When C1 Cr2 La1 Si2 [P4/mmm, #123] (+1% uniaxial strain along [001], other dimensions held) is calculated with hybrid DFT (HSE06), the frequency of the lowest Γ-point optical mode (negative values denote imaginary frequencies) is 167.7 cm⁻¹.

We ran HSE03 on NbSiAs [P4/nmm] (-3% biaxial strain in the (110) plane, other dimensions held) and found that its calculated energy gap is 0.0 eV. As measured, unstrained NbSiAs (PbFCl type, P4/nmm) has a band gap of 0 eV (a metal, no gap).